Calculated properties

Task: estimate the MS-PBEl result for intermetallic NbTi2Mo5 in I4/mmm.
Answer: electronic density of states near the Fermi level (within about 0.2 eV) 1.050 states/eV per atom

Q: What does DFT (PBEsol) give for RbK4CuO2Te in P4/mmm?
A: The CBM effective mass is 0.60 mₑ.

Q: What does r2SCAN+D3(BJ)-ATM give for Rb3TaTeSePo2 in Cm?
A: The relative permittivity ε_r (electronic contribution, averaged over directions) is 4.658 and the orientationally averaged refractive index in the long-wavelength limit is 2.158.

Task: estimate the DFT (PBEsol) result for TiCr3N4 in Pm-3m (remark: not the ground state).
Answer: total magnetic moment per atom 0.89 μ_B/atom

Q: What does SevenNet-l3i5 (machine-learned potential) give for intermetallic Ni3PdAg in C2/c?
A: The compression modulus is 148 GPa.

Task: estimate the r2SCAN meta-GGA result for intermetallic YScAu2Ga2 in P-3m1.
Answer: calculated density 9.446 g/cm3, mean nearest-neighbor separation 2.733 Å, cell parameter a 4.433 Å, lattice parameter c 6.893 Å and mean Au-site bond distance (CN = 3) 2.559 Å

Q: What does DFT-LDA give for Ba2AlTaO6 (barium aluminum tantalum oxide) in Fm-3m (at 4 GPa) (remark: without LO-TO splitting)?
A: The maximum zone-center phonon frequency (no LO-TO splitting) is 821 cm^-1.

Q: What does MACE-MPA-0 (machine-learned potential) give for intermetallic Ru3CuAl2 in P4/mmm?
A: The heat of formation is -0.28 eV per atom.